Q: What does r2SCAN+rVV10//rev-vdW-DF2 give for loss of one Cl atom from adsorbed MoCl₄ to the surface, forming MoCl₃* and Cl*, on Si-terminated Mo₅Si₃(110) (remark: this method puts whole depositions too far uphill; a bond is so stretched that an adsorbate may be little more than its pieces)?
A: The reaction energy (each species adsorbed separately) is -1.41 eV.

Q: What does RPBE-D3//r2SCAN+rVV10 give for Hf(NMe2)4 adsorbed on Ge(111), with one H on each top Ge atom (not dissociated, surface concentration 0.80E14 cm-2) (remark: not checked against measurements)?
A: The adsorption energy (negative if bound) is -0.60 eV.

Q: What does HSE06 on r2SCAN geometries give for an O atom (bonded to 2 In, 1 Ga and 1 Zn; 2.94 Å from the defect) at an O vacancy holding one H (charge -1; as H on metal; the missing O was bonded to 1 In, 1 Ga and 1 Zn; nearest metals Ga at 1.8 Å, Zn at 2.5 Å, In at 2.6 Å, Zn at 3.0 Å and In at 3.5 Å) in In-Ga-Zn oxide (amorphous, 4:2:3 metal atomic ratio) (remark: such values missed their lab check; a learned potential made the glass; it may ionize in a larger cell; metals trap two of the electrons, and in HSE06 such forms are almost never as stable as charge +1; the sign means little, as η is near 1)?
A: The quadrupole coupling C_Q of ¹⁷O is 2.08 MHz.

Task: estimate the r2SCAN+rVV10 result for a Sn atom (in C4H12N2Sn; bonded to 2 N, and to N of the surface) of reacted Sn(NMe2)4 (split into C4H12N2Sn (on Al and N), C2H6N (on Al and N) and C2H6N (on Al)) on clean AlN(101̄0) surface (adsorbate coverage of 0.59 per nm²) (remark: other products may be lower).
Answer: shortest bond length Sn-N 2.08 Å, longest bond length Sn-N 2.48 Å, bond length Sn-N (to the surface) 2.28 Å and height above the adsorbate-free surface's top heavy atom 2.3 Å

Task: estimate the r²SCAN result for a Zn atom (bonded to 4 O; 3.94 Å from the defect) at an O vacancy holding one H (charge +1; as H on metal; the missing O was bonded to 2 In and 2 Zn; nearest metals Zn at 1.9 Å, In at 2.0 Å, Zn at 2.3 Å, In at 2.4 Å and Zn at 3.3 Å) in indium zinc oxide (amorphous, 1 In per 2 Zn) (remark: such values missed their lab check; a learned potential made the glass; the sign means little, as η is near 1).
Answer: quadrupole coupling C_Q of ⁶⁷Zn -11.4 MHz and field-gradient asymmetry η 0.91

Q: What does r2SCAN+rVV10 give for the reaction Si-Si + HCl → Si-Cl + H-Si of one molecule with one Si-Si bond in glassy SiO_x at x = 1.5 (Si₄₄O₆₆ structural model) (Si–Si bond length 2.37 Å (typical), attacked Si with 3 O and 1 Si neighbours, leaving Si with 2 O and 2 Si neighbours at 99°, 109° and 117° to the bond, molecule beside the bond before reacting) (remark: the glass is a bond-switching model)?
A: The Bader charge of the attacked Si is 2.25 e, the Bader charge of the leaving Si is 1.93 e, the Bader charge of the molecule's Cl is -0.44 e and the Bader charge of the transferred H is 0.42 e.

Task: estimate the r²SCAN result for an In atom (bonded to 6 O; to 5 O without the defect; 3.92 Å from the defect) at an O vacancy holding one H (charge -1; as H on metal; the missing O was bonded to 1 In, 2 Ga and 1 Zn; nearest metals Ga at 1.6 Å, Ga at 1.8 Å, Zn at 2.5 Å, In at 2.8 Å and Ga at 3.3 Å) in amorphous In-Ga-Zn oxide (In:Ga:Zn = 2:3:1) (remark: not checked against measurements; a learned potential made the glass; metals trap two of the electrons, and in HSE06 such forms are almost never as stable as charge +1; without the cell's charged background, about 0.2 eV higher per unit of positive charge; with the core hole its sign may differ).
Answer: initial-state In 1s binding-energy shift (relative to its element's mean in the defect-free film) -0.04 eV and initial-state In 1s binding-energy shift (relative to the same atom without the defect) -0.21 eV

Q: What does PW6B95-D3(BJ)//ωB97X-D3(BJ) give for the gas-phase protolysis Ni(dmap)2 + N2H4 → Ni(NH2NH)(dmap) + Hdmap (Hdmap: 1-dimethylamino-2-propanol, dmap: 1-dimethylamino-2-propoxide) (remark: the same calculation in ωB97M-V missed its lab check on activation energies; the saddle lies below the separated products; spin-contaminated; part of the path wasn't followed, so the barrier may be higher)?
A: The activation enthalpy at 298 K (from separated reactants, singlet path) is 62.2 kJ/mol.

Q: What does r²SCAN give for the Ru(0001)/Ti(0001) coincidence interface with a solute F atom (1 solute per 1.01 nm², 16:13 surface unit cell match, twist angle 13.9°, Ti strain 2.2% and 2.2%) (remark: this method missed its lab check; an idealized interface, with no sites tried inside the Ti; a lower structure may exist; a lower, rearranged form isn't counted; the conductor would break within itself first)?
A: The Rice-Wang change in the work of separation per solute atom (negative if embrittling) (solute on the Ti fracture surface) is -2.08 eV and the change in the work of separation per area (solute on the Ti fracture surface) is -0.33 J/m².

Q: What does DD-PBE0 on HSE06 geometries give for the (C_O–Ga_Al) defect complex in α-alumina (charge -1, spin 1/2, about C1 symmetry, nucleus: O with 4 Al at 1.86 to 1.96 Å, 2.7 Å from the atom with the most spin, mean of 2 alike)?
A: The isotropic ¹⁷O hyperfine coupling a is -31.2 MHz, the axial ¹⁷O hyperfine coupling b (A∥ = a + 2b) is -5.88 MHz, the quadrupole coupling eQVzz/h of ¹⁷O is 2.33 MHz and the net spin on the atom (in its Voronoi cell) is 0.040 electrons.

Task: estimate the HSE06 on r2SCAN geometries result for an O atom (bonded to 2 Ga and 1 Zn; 2.35 Å from the defect) at interstitial H (charge -1; as a hydroxyl; nearest metals Ga at 2.4 Å, Ga at 2.6 Å, Zn at 2.7 Å, Ga at 2.8 Å and Ga at 2.8 Å) in gallium zinc oxide (amorphous, 1 Ga per 1 Zn) (remark: such values missed their lab check; a learned potential made the glass; metals trap two of the electrons).
Answer: quadrupole coupling C_Q of ¹⁷O 4.54 MHz

Task: estimate the rev-vdW-DF2 result for an ordered monolayer of the phosphonic acid C7H9O3P (R-PO(OH)2 → RPO3H* + H*, R = benzyl, H* on a surface anion) on clean (001) surface of monoclinic HfO₂ (packing density 3.79 molecules/nm², 2 per supercell) (remark: includes a rearrangement of the surface).
Answer: mean number of bonds to the surface 3 per molecule and mean bond length from the molecule's O to the surface's Hf 2.29 Å

Task: estimate the HISS result for an N vacancy with added 2 H near the interface of Si3N4 on Si(001) (3.7 Å into the amorphous Si3N4 from interface 1) (remark: one site in one model; not checked against measurements).
Answer: binding energy (positive if bound) relative to 2 free H atoms (charge 0 before and after) 4.25 eV

Q: What does PBE0-D3(BJ)//ωB97X-D3(BJ) give for the gas-phase abstraction Pt(MeCp)(CH3)3 + CF3 → Pt(cyclo[C(CH2)CHCHCHCH])(CH3)3 + CHF3 (remark: the same calculation in ωB97M-V missed its lab check on activation energies)?
A: The activation enthalpy at 298 K (from separated reactants, doublet path) is 15.6 kJ/mol.

Q: What does optB86b-vdW on r2SCAN geometries give for a Bi_Nb center in niobium [Im3̄m, cubic] (remark: not checked against measurements)?
A: The solution energy (against bulk Bi) is 0.05 eV.

Task: estimate the r²SCAN result for the (C_As–V_As) defect complex in B3 aluminum arsenide (charge 0, Cs symmetry, local vibrational mode: the 9th highest of 11 found about its light atoms, mostly of atoms other than the defect's C, in a phonon gap) (remark: the defect has a further local mode, which wasn't calculated).
Answer: share of the mode's kinetic energy (on an Al 1.96 Å from the defect's C) 0.24, share of the mode's kinetic energy (on an Al 2.04 Å from the defect's C, the highest in share of 3 such) 0.11, share of the mode's kinetic energy (on an Al 2.04 Å from the defect's C, the 2nd highest in share of 3 such) 0.10, share of the mode's kinetic energy (on an Al 2.04 Å from the defect's C, the 3rd highest in share of 3 such) 0.10, share of the mode's kinetic energy (on the defect's C) 0.10 and share of the mode's kinetic energy (on a nearby As) 0.06

Task: estimate the r²SCAN result for an O atom (bonded to 1 In, 1 Ga and 2 Zn; 2.65 Å from the defect) at an O vacancy (charge +2; the missing O was bonded to 3 In; nearest metals In at 2.5 Å, In at 2.6 Å, In at 3.0 Å, Zn at 3.2 Å and Zn at 3.4 Å) in In-Ga-Zn oxide (amorphous, 3:1:2 metal atomic ratio) (remark: not checked against measurements; a learned potential made the glass; without the cell's charged background, about 0.2 eV higher per unit of positive charge; with the core hole its sign may differ).
Answer: initial-state O 1s binding-energy shift (relative to its element's mean in the defect-free film) 0.66 eV and initial-state O 1s binding-energy shift (relative to the same atom without the defect) 0.00 eV

Q: What does BEEF-vdW on rev-vdW-DF2 geometries give for an ordered monolayer of the alcohol C12H26O (R-OH → RO* + H*, R = dodecyl, H* on a surface anion) on bare MgO(100) (3.79 molecules per nm², 1 per cell) (remark: not checked against measurements; protons moved, so the layer isn't quite the equation's product)?
A: The reaction energy per molecule (from the uncoated surface and the gas, negative if favourable) is -1.26 eV.

Task: estimate the ωB97M-V/SMD//B3LYP-D4 result for the aqueous Sn(OH)-OSnOH + HCl reaction (Sn–O cleavage, SnO cluster model) (3 additional explicit water molecules, 1 M preassociated etchant, incoming ligand binds to the metal first) (remark: this method missed its lab check; the change with temperature is unreliable; rough, as its top isn't a saddle; the metal has fewer neighbors than in many solids, so may react far more easily than its film; the metal may hold too few waters; ωB97M-V's barriers on metals are below measured ones; forms with a further bridge, which can be much lower, were left out).
Answer: Gibbs energy barrier at 80 °C (largest rise from the reactants or any minimum reached first) 21.2 kJ/mol and log10 of the Eyring rate per bond in s⁻¹ (80 °C, 1 mol/L of preassociated etchant) 9.7

Task: estimate the HSE06 result for Ga on Hf's site near the interface of amorphous HfO2 on amorphous In3GaZn2O8 (5.8 Å into the amorphous HfO2 from interface 2, at a site bonded to 6 O) (remark: one site in one model; a metastable level; this method missed its lab check).
Answer: vertical level above valence band of amorphous In3GaZn2O8 (charge 0 to -1) 2.42 eV, relaxation energy after the vertical transition (charge 0 to -1) 1.41 eV and mass-weighted displacement ΔQ between the charge states (0/-1) 5.6 amu^½ Å

Q: What does rev-vdW-DF2 give for SiH₂I₂* on Si-terminated tetragonal WSi₂(112) with I* preadsorbed at 5.6 nm⁻² (A = 1.24 nm²) (remark: the surface itself rearranges; the layer has a lower arrangement that the search missed; may include a further rebuilding of the surface)?
A: The net Bader charge on the adsorbate is 0.00 e, the work function change on adsorption is 0.10 eV and the highest harmonic wavenumber of the adsorbate is 2198 cm-1.

Task: estimate the ωB97M-V/C-PCM//B3LYP-D4 with no outer waters and a literature proton hydration energy result for the aqueous half-reaction [Ni(H2O2)(O2)(H2O)4]⁺ + e⁻ ⇌ [Ni(HO2)2(H2O)4] (ligand, in any protonation state: peroxide) (remark: the same calculation in ωB97M-V/SMD missed its lab check; a ligand is largely a radical, so the oxidation state is only formal).
Answer: standard reduction potential vs SHE 0.34 V

Task: estimate the LAK on r2SCAN geometries result for an O atom (bonded to 3 Ga; to 4 Ga without the defect; 2.92 Å from the defect) at an O vacancy (charge 0; the missing O was bonded to 3 Ga; nearest metals Ga at 1.4 Å, Ga at 1.7 Å, Ga at 2.1 Å, Ga at 3.1 Å and Ga at 3.6 Å) in indium gallium oxide (amorphous, 1 In per 5 Ga) (remark: such values missed their lab check; a learned potential made the glass).
Answer: quadrupole coupling C_Q of ¹⁷O 5.08 MHz

Q: What does binary-encounter-Bethe (BEB) theory on G0W0 levels//ωB97X-D3(BJ) give for gaseous GeH3(OMe) (name: methoxygermane) (remark: not checked against measurements)?
A: The total electron-impact ionization cross section at 12 eV is 0.174 Å², the total electron-impact ionization cross section at 15 eV is 1.10 Å², the total electron-impact ionization cross section at 20 eV is 3.24 Å², the total electron-impact ionization cross section at 30 eV is 6.37 Å², the total electron-impact ionization cross section at 50 eV is 8.83 Å² and the total electron-impact ionization cross section at 70 eV is 9.31 Å².

Task: estimate the r²SCAN result for an O atom (bonded to 4 In; 3.75 Å from the defect) at interstitial H (charge +1; as a hydroxyl; nearest metals In at 2.5 Å, Ga at 2.6 Å, In at 2.6 Å, Ga at 2.8 Å and In at 2.8 Å) in indium gallium oxide (amorphous, 2 In per 1 Ga) (remark: not checked against measurements; a learned potential made the glass; without the cell's charged background, about 0.2 eV higher per unit of positive charge; with the core hole its sign may differ).
Answer: initial-state O 1s binding-energy shift (relative to its element's mean in the defect-free film) 0.36 eV and initial-state O 1s binding-energy shift (relative to the same atom without the defect) 0.20 eV

Task: estimate the ωB97X-D3(BJ) result for the reaction Sc(N(CH₃)₂)3(g) + Si₂H₆(g) → Sc(N(CH₃)₂)2(SiH₃)(g) + SiH₃N(CH₃)₂(g).
Answer: transition-state entropy at 298 K and 1 bar (relative to the separated reactants, singlet path, step 1 of 2) -184.2 J/(mol K) and zero-point contribution to the transition-state enthalpy (relative to the separated reactants, singlet path, step 1 of 2) 10.0 kJ/mol

Q: What does r2SCAN on r2SCAN+rVV10 geometries give for 2H-phase MoSe₂ (P63/mmc) with 2.08% Si-for-Se substitution (dopant concentration 6.7×10²⁰ cm⁻³) (neutral dopants periodically arranged in the layered bulk, cell fixed to the undoped r2SCAN+rVV10 one, spin-orbit interaction omitted) (remark: not checked against measurements; other states lie between the host-like edges)?
A: The computed change in the band gap on doping (between the host-like band edges) is 0.069 eV.

Task: estimate the LDA result for monoclinic (P21/c) ZrO2 with Ge on 6.25% of the cation sites and Ti on 6.25% of the cation sites (stress-free, one quasi-random Zr28Ge2Ti2O64 cell) (remark: not checked against measurements).
Answer: shortest edge of the pseudocubic cell 5.051 Å, middle edge of the pseudocubic cell 5.113 Å and longest edge of the pseudocubic cell 5.247 Å

Task: estimate the r²SCAN result for rock salt AlN with Mg on 6.25% of the cation sites and Mo on 2.08% of the cation sites (stress-free, one quasi-random Al44Mg3MoN48 cell) (remark: the same calculation in r2SCAN+rVV10 missed its lab check).
Answer: energy relative to the wurtzite phase 289.0 meV per formula unit

Q: What does r2SCAN on HSE06 geometries give for the (Fe_Ga–Beᵢ) defect complex in α-gallium nitride (charge +1, spin 2, about Cs symmetry, nucleus: Ga with 4 N at 1.94 to 1.95 Å, 2.9 Å from the atom with the most spin) (remark: the isotropic part lacks core polarization; in a test radical the isotropic part was over 25% off the all-electron value)?
A: The isotropic ⁶⁹Ga hyperfine coupling a is 7.41 MHz and the axial ⁶⁹Ga hyperfine coupling b (A∥ = a + 2b) is 0.88 MHz.

Q: What does LDA give for wurtzite GaN with Zn on 16.7% of the cation sites and Zr on 16.7% of the cation sites ((0001) film at 0% biaxial strain, one quasi-random Ga32Zn8Zr8N48 cell, lowest unconstrained path found for polarization reversal in 48 formula units) (remark: not checked against measurements)?
A: The switching barrier is 88.3 meV per formula unit.

Task: estimate the HISS result for Pd on Ga's site in beta-Ga2O3 [C2/m] (on the Ga site with 6 O neighbours at a mean 2.00 Å, net spin 0 μB at charge +1 and 1 μB at charge 0) (remark: such values missed their lab check).
Answer: emission width at 0 K (electron capture at charge +1) 0.61 eV